| Compound | Space group | Method | Result |
|---|---|---|---|
| RuB | P-6m2 | DFT (PBEsol) | line resistivity at 8 nm linewidth and 300 K (square cross-section) 10.8 micro-ohm cm |
| BaPoO3 | Pm-3m | r²SCAN+rVV10 | net magnetic moment μ 0.0 μB per atom |